{"formula": "RuTeSe", "sg": "Pmn21", "xc": "r²SCAN", "lowest antisite pair formation energy [eV]": 4.81}
{"formula": "orthorhombic Sc2Te2Se", "sg": "Fddd, #70", "xc": "r²SCAN", "remark": "another defect is cheaper", "lowest antisite pair formation energy [eV]": 7.22}